At the PET-MAD-S 1.6 (machine-learned potential) level, monoclinic ordered InP0.5As0.5 [C2] shows a ΔEf of -0.4 eV/atom.
At the DFT-LDA level, tetragonal ordered MgSe0.2Te0.8 [I-4] (remark: doubtful: it includes the strain energy of another functional's geometry) shows a ΔEf of -0.9 eV/atom.
At the PET-OMat-S (machine-learned potential) level, monoclinic Cd5HgS6 [Cm] shows a ΔEf of -0.6 eV/atom.
According to PBE+D3(BJ), trigonal CdS3SeZn3 [P3m1] (remark: doubtful: it includes the strain energy of another functional's geometry) has a ΔEf of -0.7 eV/atom.
According to vdW-DF2, trigonal ordered Sc0.5Ga0.5N [P3m1] has a ΔEf of -1.3 eV/atom.
At the DFT (PBE) level, tetragonal CaClMoTe2 [I-4m2] (remark: doubtful: it includes the strain energy of another functional's geometry) shows a ΔEf of -0.6 eV/atom.
At the DFT (PBE) level, hexagonal InLi3Na8Pb4 [P-6m2] shows a ΔEf of -0.1 eV/atom.
According to r2SCAN meta-GGA, La2Sc2InN5 [C2/m] (remark: doubtful: it includes the strain energy of another functional's geometry) has a ΔEf of -1.4 eV/atom.
At the DFT (PBEsol) level, tetragonal Co2NiPt [P4mm] shows a ΔEf of 0.1 eV/atom.
At the DFT (PBEsol) level, MgCoO2 [R-3m] shows a ΔEf of -1.7 eV/atom.
According to DFT (PBE), rhombohedral ordered AlP0.5As0.5 [R3m] has a ΔEf of -0.6 eV/atom.
According to PET-OMat-S (machine-learned potential), TiReTe4 [P-6m2] (remark: doubtful: it includes the strain energy of another functional's geometry) has a ΔEf of -0.2 eV/atom.
According to rev-vdW-DF2, cubic AgZr [Pm-3m] (remark: doubtful: it includes the strain energy of another functional's geometry) has a ΔEf of 0.0 eV/atom.
According to WC, tetragonal CoGe4Ni [P4/nmm] (remark: doubtful: it includes the strain energy of another functional's geometry) has a ΔEf of -0.2 eV/atom.
According to DFT (PBEsol), orthorhombic BiNaS2 [Cccm] has a ΔEf of -0.8 eV/atom.
At the r2SCAN+rVV10 level, monoclinic MoS4Sn [P2/m] shows a ΔEf of -0.6 eV/atom.
At the SCAN level, TiRhAl2 [Pmc21] (remark: doubtful: it includes the strain energy of another functional's geometry) shows a ΔEf of -0.7 eV/atom.
At the PBE+D3(BJ) level, monoclinic S4Te4TiW3 [Pm] shows a ΔEf of -0.5 eV/atom.
According to WC, monoclinic ordered NiGe0.25Si0.75 [Pm] (remark: doubtful: it includes the strain energy of another functional's geometry) has a ΔEf of -0.5 eV/atom.
At the MACE-MPA-0 (machine-learned potential) level, hexagonal MgN2Sn [P-6m2] shows a ΔEf of -0.3 eV/atom.
At the MACE-MPA-0 (machine-learned potential) level, cubic Ca2O6PbTi [Fm-3m] shows a ΔEf of -2.4 eV/atom.
At the MACE-MPA-0+D3(BJ) (machine-learned potential) level, monoclinic Ga2O3 shows a ΔEf of -2.1 eV/atom. As measured, it has a formation enthalpy of -1083.3 kJ/mol (298 K).
At the DFT (PBE) level, NiCu3 [I4/mmm] shows a ΔEf of 0.0 eV/atom.
According to PET-OMAD-S (machine-learned potential), tetragonal Br3Cl3Cs2Ge2 [P-4m2] has a ΔEf of -1.3 eV/atom.
At the PBEsol+D3 level, rhombohedral AsCdIZn [R3m] shows a ΔEf of -0.2 eV/atom.
At the r2SCAN meta-GGA level, NbZrWN3 [I4mm] (remark: doubtful: it includes the strain energy of another functional's geometry) shows a ΔEf of -0.9 eV/atom.
At the MACE-MPA-0+D3(BJ) (machine-learned potential) level, rhombohedral AlN5Sc3Y [R3m] shows a ΔEf of -1.8 eV/atom.
According to MACE-MPA-0+D3(BJ) (machine-learned potential), orthorhombic HfO9Pb3Ti2 [Cmmm] has a ΔEf of -2.6 eV/atom.
At the PET-OMat-S (machine-learned potential) level, cubic AgCu2Sn [F-43m] shows a ΔEf of 0.1 eV/atom.
At the r2SCAN meta-GGA level, rhombohedral CGeNb2 [R-3m] shows a ΔEf of -0.5 eV/atom.
At the vdW-DF-cx level, W3HfS8 [P-6m2] shows a ΔEf of -1.1 eV/atom.
According to LAK, rhombohedral MgPb3Se4 [R-3m] (remark: doubtful: it includes the strain energy of another functional's geometry) has a ΔEf of -0.8 eV/atom.